Within r2SCAN+rVV10, InYbRbTe3 (Cmcm, no. 63) is found to have a net spin magnetic moment including spin–orbit interaction of 0.09 μB per formula unit.
Within DFT-r2SCAN, Pu3K2O6 (C2/m, no. 12) is found to have a net spin magnetic moment including spin–orbit interaction of 13.55 μB per formula unit.
Within r2SCAN+rVV10, InYbRbSe3 (Cmcm, no. 63) is found to have a net spin magnetic moment including spin–orbit interaction of 0.10 μB per formula unit.
ScHfCu4 (P4/mmm) was studied in DFT-r2SCAN, where its net spin magnetic moment including spin–orbit interaction equals 0.19 μB per formula unit.
Pu5NaBr12 (C2/m, no. 12) was studied in r2SCAN+rVV10, where its net spin magnetic moment including spin–orbit interaction equals 28.31 μB per formula unit.
Sc5Ga2Bi (I4/mcm) was studied in DFT-r2SCAN, where its net spin magnetic moment including spin–orbit interaction equals 1.99 μB per formula unit.
IrSr6Ba (C2/c, no. 15) was studied in DFT-r2SCAN, where its net spin magnetic moment including spin–orbit interaction equals 0.63 μB per formula unit.
Within r2SCAN+rVV10, Y5Ga2Bi2 (Cmce) is found to have a net spin magnetic moment including spin–orbit interaction of 0.99 μB per formula unit.
Au2Pd8Mg (C2/m, no. 12) was studied in DFT-r2SCAN, where its net spin magnetic moment including spin–orbit interaction equals 0.69 μB per formula unit.
Ru4V3Ta (R-3m, no. 166) was studied in DFT-r2SCAN, where its net spin magnetic moment including spin–orbit interaction equals 3.23 μB per formula unit.
Within DFT-r2SCAN, Ni4Sn (Imma) is found to have a net spin magnetic moment including spin–orbit interaction of 1.34 μB per formula unit.
Within DFT-r2SCAN, IrRu2La6 (C2/m, no. 12) is found to have a net spin magnetic moment including spin–orbit interaction of 0.37 μB per formula unit.
HfCe2GeN5 (Cmc2_1, no. 36) was studied in DFT-r2SCAN, where its net spin magnetic moment including spin–orbit interaction equals 0.77 μB per formula unit.
ZnNi14W (P4/mmm, no. 123) was studied in DFT-r2SCAN, where its net spin magnetic moment including spin–orbit interaction equals 6.64 μB per formula unit.
Within r2SCAN+rVV10, InYbCsTe3 (Cmcm, no. 63) is found to have a net spin magnetic moment including spin–orbit interaction of 0.10 μB per formula unit.
Cu2IrY8 (C2/m, no. 12) was studied in DFT-r2SCAN, where its net spin magnetic moment including spin–orbit interaction equals 0.77 μB per formula unit.